Q: What does r2SCAN+U+rVV10 give for Ca$_2$Cu(PO$_4$)$_2$(310) in C2/m, monoclinic?
A: The γ$_{surf}$ is 0.7 J/m².

Task: estimate the r2SCAN+rVV10 result for the (010) surface of Se4N4 in C2/c.
Answer: γ$_{surf}$ 0.2 J/m²